Computed values

crystal & symmetry & case & functional & remark & result & lab value \\
\hline
Ta$_2$PdS$_6$ & C2/m, no. 12 & neutral Pd$_\text{Ta}$ defect, 27-atom supercell, referenced to the pure elements & DFT (LDA) & doubtful: it includes the strain energy of another functional's geometry & E$_{form}$ 4.41 eV & - \\
NbMo$_3$Se$_8$ & Pmm2, no. 25 & neutral Vac$_\text{Se}$ defect (site 3 of 4), 24-atom supercell, referenced to the pure elements & PET-OMat-S (machine-learned potential) & doubtful: it includes the strain energy of another functional's geometry & E$_{form}$ 2.96 eV & - \\
Ti2InN & P63/mmc & neutral In-on-Ti antisite, 32-atom cell, from the pure elements & DFT-PBE & doubtful: it includes the strain energy of another functional's geometry & E$_{form}$ 4.53 eV & - \\
Pd$_2$Si (palladium silicide) & P$\bar{6}$2m, no. 189 & - & DFT-PBE & doubtful: it includes the strain energy of another functional's geometry & E$_{form}$ -0.67 eV/atom & formation enthalpy -240 kJ/mol (298 K) \\